## I adatom layer on IrAl(110) terminated by both Al and Ir atoms, supercell area of 1.02 nm²
optB88-vdW//rev-vdW-DF2 results
remark: not checked against measurements
average formation energy per adsorbate at a coverage of 6.8 nm⁻², relative to gas-phase I2: -1.44 eV
average formation energy per adsorbate at a coverage of 7.8 nm⁻², relative to gas-phase I2: -1.28 eV
average formation energy per adsorbate at a coverage of 8.8 nm⁻², relative to gas-phase I2: -1.01 eV

## surface-bound CHC on the (110) facet of tungsten, supercell area of 1.14 nm²
optB88-vdW//rev-vdW-DF2 results
average formation energy per adsorbate at a coverage of 6.1 nm⁻², relative to gas-phase CH4 and H2: 1.13 eV
average formation energy per adsorbate at a coverage of 7.0 nm⁻², relative to gas-phase CH4 and H2: 1.22 eV

## SiH3-covered Si-terminated (10-11) surface of hexagonal MoSi2, supercell area of 1.07 nm²
rev-vdW-DF2 results
remark: not checked against measurements; the surface itself rearranges; at best metastable in rev-vdW-DF2
average formation energy per adsorbate at a coverage of 7.5 nm⁻², relative to gas-phase SiH4 and H2: -0.31 eV
average formation energy per adsorbate at a coverage of 8.4 nm⁻², relative to gas-phase SiH4 and H2: -0.26 eV

## an adlayer of SiCl on Mo(321), 1.11 nm² cell
rev-vdW-DF2 results
Ē_f per adsorbate (θ = 7.2 nm⁻², zero of energy: SiH4(g), HCl(g), H2(g)): -2.54 eV
Ē_f per adsorbate (θ = 9.0 nm⁻², zero of energy: SiH4(g), HCl(g), H2(g)): -2.29 eV
Ē_f per adsorbate (θ = 9.9 nm⁻², zero of energy: SiH4(g), HCl(g), H2(g)): -2.15 eV